Calculated properties

## a bilayer of α-In2Se3-type In2S3 (fourfold side up) on α-In2Se3-type In2S3 (fourfold side down) with its upper layer shifted 5/6 of the cell's long diagonal from AbBcA AbCcA stacking, sites lettered from the bottom, anions in capitals, AbBcA BcAaB is at 1/3
r2SCAN+rVV10 results
remark: not checked against measurements
energy relative to AbBcA BcAaB stacking: 52.69 meV per unit cell
interlayer spacing between the facing atomic planes: 3.302 Å

## bilayer of α-In2Se3 (fourfold side up) on α-In2Se3 (fourfold side down) in AbBcA AbCcA stacking, sites lettered from the bottom, anions in capitals
rev-vdW-DF2 results
remark: not checked against measurements; sensitive to the choice of valence shells
energy relative to AbBcA BcAaB stacking: 118.64 meV per unit cell
interlayer spacing between the facing atomic planes: 3.776 Å